| Compound | Case | Method | Remark | Ta dopant segregation energy from the center of the film (negative favors segregation) [eV per Ta] |
|---|---|---|---|---|
| free-standing (100) slab of polar orthorhombic (Pca21) ZrO2 with 6 cation layers | polar axis c, 1×2 cell, bare, doped with 1 Ta for Zr and 1 N for O per 51 Å² cell, dopants in the outermost cation layer | r²SCAN on r²SCAN+rVV10 geometries | the same calculation in r2SCAN+rVV10 missed its lab check; the doped film is only metastable with the dopants in the middle | -0.544 |